LiPd$_3$H$_4$ (I4/mmm) by r²SCAN => cell volume per atom 8.3 Å^3/atom
ScAsSe$_2$S (P6$_3$/m) by r²SCAN+rVV10 => cell volume per atom 26.1 Å^3/atom
LiAgIn$_2$Te$_4$ (P222$_1$) by r²SCAN => cell volume per atom 33.7 Å^3/atom
Li$_5$Ta$_3$O$_{10}$ (P-1) by r²SCAN => cell volume per atom 10.7 Å^3/atom
Y3Ge5 (Fdd2) by r²SCAN => cell volume per atom 21.5 Å^3/atom
TiTaVO$_6$ (P4$_2$nm) by r²SCAN => cell volume per atom 10.8 Å^3/atom
U8VMo2Tc (P6mm) by r²SCAN+rVV10 => cell volume per atom 17.4 Å^3/atom
ordered K$_{0.5}$Na$_{0.5}$Cu$_3$S$_2$ (R-3m) by r²SCAN+rVV10 => cell volume per atom 21.6 Å^3/atom
TaAs4O8F (P4mm) by HSE => cell volume per atom 18.3 Å^3/atom
Nd$_9$Th (P4/m) by r²SCAN+rVV10 => cell volume per atom 34.5 Å^3/atom
AlNOF4 (P21) by HSE06+D3 => cell volume per atom 11.3 Å^3/atom
Ac$_2$PdHg (Amm2) by r²SCAN => cell volume per atom 31.2 Å^3/atom